crystal  space group  system  theory  result  expt.
niobium phosphide (NbP)  I4_1md  (001) biaxial strain, ε = +1.5%  PBEsol  lattice constant a 3.369 Å; lattice constant c 11.13 Å; density 6.514 g/cm³; mean distance to the nearest neighbour 2.526 Å; shortest distance from P to its first shell of neighbours 2.526 Å; longest distance from P to its first shell of neighbours 2.547 Å  unstrained NbP (tetragonal, I41md): density 6.5 g/cm³ (298 K); unstrained NbP (β, I41md): a = 3.34, c = 11.408 Å
Pb2TiMnO6  P4/mmm  (001) biaxial strain, ε = -2%  PBE  lattice constant a 3.856 Å; lattice constant c 7.938 Å; density 8.627 g/cm³; mean distance to the nearest neighbour 2.085 Å; shortest distance from Mn to its first shell of neighbours 1.926 Å; longest distance from Mn to its first shell of neighbours 1.928 Å  -
Ti3NiSi4  Pm  +1.5% biaxial strain in the (001) plane  PBEsol  lattice constant a 5.013 Å; lattice constant b 3.929 Å; lattice constant c 5.779 Å; density 4.736 g/cm³; mean distance to the nearest neighbour 2.444 Å; shortest distance from Ni to its first shell of neighbours 2.291 Å  -
Ga3Ge  Pm-3m  -  PBE  lattice constant a 4.249 Å; density 6.098 g/cm³; mean distance to the nearest neighbour 3.005 Å  -
Sn3S2Se4  R3  under 1 GPa  PBE+D3(BJ)  lattice constant a 6.526 Å; lattice constant c 17.45 Å; density 5.700 g/cm³; mean distance to the nearest neighbour 2.647 Å; shortest distance from S to its first shell of neighbours 2.604 Å; longest distance from S to its first shell of neighbours 2.608 Å  -
Hf3TaSe7Te  P3m1  -1.5% uniaxial strain parallel to [0001]  rVV10  lattice constant a 3.759 Å; lattice constant c 24.84 Å; density 7.629 g/cm³; mean distance to the nearest neighbour 2.704 Å; shortest distance from Se to its first shell of neighbours 2.669 Å; longest distance from Se to its first shell of neighbours 2.698 Å  -
CSi7  Amm2  -  PBEsol  lattice constant a 3.634 Å; lattice constant b 7.365 Å; lattice constant c 10.37 Å; density 2.496 g/cm³; mean distance to the nearest neighbour 2.141 Å; shortest distance from C to its first shell of neighbours 1.987 Å  -
Ba2SrTi3O9  Cmmm  +1.2% uniaxial strain parallel to [100]  r2SCAN  lattice constant a 5.686 Å; lattice constant b 16.80 Å; lattice constant c 3.955 Å; density 5.711 g/cm³; mean distance to the nearest neighbour 2.145 Å; shortest distance from Ti to its first shell of neighbours 1.978 Å  -
MgZnSiO4  C2/m  -  r2SCAN  lattice constant a 10.28 Å; lattice constant b 5.944 Å; lattice constant c 4.807 Å; density 4.112 g/cm³; mean distance to the nearest neighbour 1.770 Å; β of the conventional cell 90.01 °  -
Ca2CdCo3O6  Fmmm  -  PBE+U  lattice constant a 9.042 Å; lattice constant b 11.17 Å; lattice constant c 12.85 Å  -
hcp Mg  P63/mmc  at 8 GPa  r2SCAN  lattice constant a 3.020 Å; lattice constant c 4.894 Å; density 2.088 g/cm³; mean distance to the nearest neighbour 3.005 Å; shortest distance from Mg to its first shell of neighbours 3.005 Å; longest distance from Mg to its first shell of neighbours 3.020 Å  Mg (P63/mmc) at ambient pressure: density 1.738 g/cm³ (near STP); Mg (hcp, P63/mmc) at ambient pressure: a = 3.209, c = 5.209 Å
MgSnO2  Imma  +0.5% uniaxial strain along [010]  PBE+D3(BJ)  lattice constant a 5.531 Å; lattice constant b 5.605 Å; lattice constant c 8.480 Å; density 4.421 g/cm³; mean distance to the nearest neighbour 2.061 Å; shortest distance from O to its first shell of neighbours 2.007 Å  -
BeCo2O3  Imm2  (001) biaxial strain, ε = -2%  PBE  lattice constant a 2.878 Å; lattice constant b 8.910 Å; lattice constant c 4.484 Å; density 5.051 g/cm³; mean distance to the nearest neighbour 1.739 Å; shortest distance from O to its first shell of neighbours 1.637 Å  -
NbMoSe4  P-6m2  -2.4% biaxial strain in the (0001) plane  rev-vdW-DF2  lattice constant a 3.295 Å; lattice constant c 13.02 Å; density 6.844 g/cm³; mean distance to the nearest neighbour 2.558 Å; shortest distance from Se to its first shell of neighbours 2.537 Å; longest distance from Se to its first shell of neighbours 2.579 Å  -
L10 iron palladium  P4/mmm  spin-restricted  PBEsol  lattice constant a 2.603 Å; lattice constant c 3.627 Å; density 10.96 g/cm³; mean distance to the nearest neighbour 2.584 Å  FePd (L1_0, P4/mmm): a = 2.73, c = 3.73 Å (small primitive tetragonal cell)
ordered Mg0.5Cd0.5Te  P4/mmm  -1% uniaxial strain parallel to [001]  LDA  lattice constant a 4.184 Å; lattice constant c 5.850 Å; density 6.355 g/cm³; mean distance to the nearest neighbour 2.925 Å; shortest distance from Mg to its first shell of neighbours 2.925 Å; longest distance from Mg to its first shell of neighbours 2.958 Å  -